Calculated properties

Compound	Symmetry	System	Functional	Computed band gap [eV]	experiment
CuAuBa2	-	thin (11-20)-oriented layer, about 9 Å thick, with Hg for the outermost Au	r²SCAN	0.00	-
NbLa3O7	No. 63	-	CAM-B3LYP	7.61	NbLa3O7 (phase not stated): band gap = 3.9 eV (powder)
HfFe2F8	No. 121	-	HSE	4.05	-
Ca4Sn2N	I41/amd	-	HSEsol	0.00	-
RbAlO2	I-42d	(110) surface, 15.8 Å film	HSE	4.39	-
InCo4S8(001) surface	No. 216	9.6 Å film	HSE	0.00	-
Zn2Mg2BaGe2(11-20) surface	No. 166	8.9 Å film	r²SCAN	0.00	-
TaNbWMo	F-43m	(110) surface, 6.8 Å film	GGA-PBEsol	0.00	-
FeZr2Sc(100) surface	No. 62	9.4 Å film	HSE03	0.00	-
Ti2TaHfSe8	No. 12	atomically thin sheet, 1 layer	LDA	0.00	-
Hf4ZnAlN2	P-6m2	(11-20) surface, 6.4 Å film	AM05	0.00	-
Fr3CsCuBr3	Amm2	-	DD-r2SCANH	3.72	-
Sn2La5Ge	No. 55	-	HSE	0.00	-
ordered Ba0.5Sr0.5Te(11-20) surface	No. 160	4.7 Å film	TM	1.98	-
Bi2NbCaO8	No. 65	-	HSE12	0.00	-
TaSb	No. 198	-	r2SCAN+SOC	0.00	-
Ca2PoTe	No. 123	-	DD-r2SCANH	2.58	-
BiScO3(100) surface	No. 14	13.0 Å film	HSE	4.12	-
PbO2(110) surface	No. 12	8.8 Å film	HISS	1.91	bulk PbO2 (β, P42/mnm): optical gap = 1.7 eV
Ni2CoMoSi5(100) surface	No. 119	7.5 Å film	HSE	0.00	-
PdBaAs	No. 187	-	HISS	0.00	-
IrHf2Si2	No. 127	-	LDA	0.00	-
Zn3HfMg2	No. 123	-	HSE	0.00	-
hexagonal Laves phase Re2Lu	-	-	GGA-PBEsol	0.00	-